Calculated properties

Formula, System, Method, Remark, Share of the conduction band minimum on layer 1 from the bottom [%], Share of the conduction band minimum on layer 2 from the bottom [%], Share of the conduction band minimum on layer 3 from the bottom [%], Share of the conduction band minimum on layer 4 from the bottom [%]
a 4-layer stack of WSe2 in AbA BcB CaC AcA stacking, "sites lettered from the bottom, anions in capitals", HSE06 on r2SCAN+rVV10 geometries, not checked against measurements, 22, 37, 29, 12